First-principles data

r2SCAN+rVV10 predicts that a (0001)-oriented surface of InGe6Se8 (R-3, #148) has a γ_surf of 0.18 J/m2. DFT (PBEsol) predicts that Ba5BeTa24O66 (P1) (compare: mixture) has a volume calculated with the PBEsol functional of 13.28 A^3/atom and a PBEsol formation energy of -2.965 eV/atom. r2SCAN meta-GGA gives a (100)-oriented surface of CoFeSi2 (P2_1, #4) a γ_surf of 2.19 J/m2. r2SCAN meta-GGA gives ZrSc2Ge3 (Pnma, #62) a B0 of 109 GPa.